Al-site Cl at the commensurate RuAl(110)/TiN(111) heterointerface, Ti-terminated on the TiN side, substituting on the most open Al site, one solute atom per 1.64 nm², matched at 13:21 surface cells, rotated by 11.3°, TiN strained by 1.7% and -1.2%
functional: DFT (r2SCAN)
remark: not checked against measurements; an idealized interface, with no sites tried inside the TiN
energy of the segregated solute minus that of the solute on a substitutional site in bulk RuAl: -0.85 eV

cyclo[CH(CH(CH3)2)CH2CH2CH(CH3)CH2CH2] adsorbed on Ru(10-11)
functional: detailed balance with unit sticking on r²SCAN+rVV10//rev-vdW-DF2
remark: the same calculation in rev-vdW-DF2 missed its lab check on binding energies
log10(kd/s⁻¹) for desorption at 200 °C: 0.2
log10(kd/s⁻¹) for desorption at 300 °C: 3.2
log10(kd/s⁻¹) for desorption at 400 °C: 5.2

polar orthorhombic (Pca21) ZrO2 with Y on 6.25% of the cation sites and Nb on 6.25% of the cation sites, clamped to the polar phase's (001) plane at 0% biaxial strain, in its own lowest orientation, one quasi-random Zr28Y2Nb2O64 cell
functional: r²SCAN+rVV10
average effective coordination number of O: 3.3
average bond distance of O to its bonded neighbors: 2.141 Å

amorphous Al2O3 with 7.2 OH per nm², reaction SiMe3Cl → SiMe3* + Cl* (SiMe3Cl = chlorotrimethylsilane), 1.11 nm² cell
functional: r²SCAN+rVV10
remark: one patch of a glass that a learned potential made; the slab has a lower form
final-state (FS) bond length of the new Si–O bond: 1.77 Å
final-state (FS) bond length of the new Cl–Al bond: 2.33 Å

hydroxylated monoclinic ZrO2 (-111) surface with a bridging OH density of 4.5 nm⁻², HfCl4 adsorbed, 1.33 nm² cell, gas at 10 Pa
functional: transition-state theory on rev-vdW-DF2//r²SCAN+rVV10
remark: not checked against measurements; includes a rearrangement of the surface
log10 of the equilibrium fractional coverage of the molecular (non-dissociated) precursor state at 250 °C, ignoring its reactions: 0.0

La_Hf–V_O complex at the 180° (100) domain wall in orthorhombic Pca2_1 HfO2, with the tetragonal pattern kept and the polar layers in register, charge +1, defect at (0, 0, 0) and (0.25, -0.25, -0.25) of the non-polar parent's cell, 3-fold O site, one defect per 51 Å² of wall
functional: HSE06 on r²SCAN+rVV10 geometries
remark: not checked against measurements; the wall slides freely from some places; the fixed cell favours places midway through a step; the wall is held partway through a step, so it depends on the defects' spacing; uncorrected for its images' field, which can attract the wall
E_bind (defect–wall, positive when attractive): 0.095 eV

non-crystalline SiO2 carrying 4.1 OH per nm² of surface, surface O atom (bonded to H and Si, and to Ti of the adsorbate; donating an H bond to O; 0.6 Å below the adsorbate-free surface's top heavy atom) beside intact adsorbed TiF4, coverage 0.69 per nm²
functional: HSE06 ΔSCF on r²SCAN+rVV10 geometries
remark: its lab check passed, but had no case like this; one small patch, and a learned potential made the glass; the surface is metastable, as it has a lower form
binding energy Eb of the oxygen 1s level with respect to the vacuum level of the surface without adsorbates (calibrated to one measured line): 538.58 eV
O 1s binding energy shift relative to the substrate peak: 0.41 eV

reaction IrCl2Br2(g) → IrCl2Br(g) + Br(g)
functional: PBE0-D3(BJ)//ωB97X-D3(BJ)
remark: not checked against measurements; a ground state's spin is unsure
bond dissociation energy at 0 K: 1.81 eV